Simulation summary

DFT (PBEsol) predicts that Cs$_{2}$CaMgBi$_{2}$ (space group P$\bar{4}$m2) has a lowest ω$_{opt}$(Γ) (< 0 if imaginary) of 44.18 cm⁻¹.